ωB97M-V//ωB97X-D3(BJ) gives O loss from Ru(O)H⁺ to give RuH⁺ in the gas phase (remark: not checked against measurements; a ground state's spin is unsure) a dissociation energy at 0 K of 3.91 eV.
ωB97M-V//ωB97X-D3(BJ) gives the gas-phase dissociation Se(vinyl)⁻ → Se⁻ + C2H3 (remark: not checked against measurements) a dissociation energy at 0 K of 3.22 eV.
ωB97M-V//ωB97X-D3(BJ) gives the fragmentation pathway [PO₂Br]⁺ → POBr + [O]⁺ (gas phase) (remark: not checked against measurements) a dissociation energy at 0 K of 6.84 eV.
ωB97M-V//ωB97X-D3(BJ) gives the fragmentation pathway [ZrCl₂(NH₂)₂]⁺ → ZrCl(NH₂)₂ + [Cl]⁺ (gas phase) (remark: not checked against measurements) a dissociation energy at 0 K of 8.90 eV.